First-principles data

monoclinic Cs2AuCuO2 (No. 12), (010) surface, film 5.8 angstroms in thickness by PBEsol+U -> ionization energy 2.1 eV
monoclinic AgGaSSe (No. 9), (010) surface, film 8.2 angstroms in thickness by r²SCAN+rVV10 -> ionization energy 5.9 eV
orthorhombic TiSiO4 (titanium orthosilicate) (No. 65), (100) surface, film 9.4 angstroms in thickness by DFT-PBE -> ionization energy 7.5 eV
trigonal PtS2 (platinum disulfide) (No. 164), sheet, 2-layer by PBE+D3(BJ) -> ionization energy 5.5 eV
InP (indium phosphide), (110) film, ~8 Å thick, outermost In replaced by Y by DFT-HSE06 -> ionization energy 4.7 eV
theta-aluminum oxide (No. 12), (100) surface, film 17.4 angstroms in thickness by DFT-HSE06 -> ionization energy 8.1 eV
orthorhombic CrSBr (chromium sulfide bromide) (No. 59), sheet, 2-layer by HSE03 -> ionization energy 6.8 eV
monoclinic BiSbTe3 (No. 10), sheet, 2-layer by PBE+D3(BJ) -> ionization energy 4.8 eV